DFT results

crystal  symmetry  system  method  conduction-band effective mass [mₑ]
Cd4Se3Te  Cm  -  vdW-DF-cx  0.06
BeCd₃S₂Te₂  Pm  (001) biaxial strain, ε = -1.5%  r²SCAN  0.17
C11H7N  P21  +2.25% biaxial strain in the (001) plane  r2SCAN+D3(BJ)  3.32
Sn3HfO8  C222  -  HSE  0.34